Computed values

orthorhombic Rb2Na2HfTe4 (C222, orthorhombic), on the lattice of Cs2Na2HfTe4 / evGW0@r2SCAN / calculated band gap: 3.92 eV
Au3Cu (P63/mmc) / AM05 / density of states within about 0.2 eV of the Fermi level: 0.284 states/eV per atom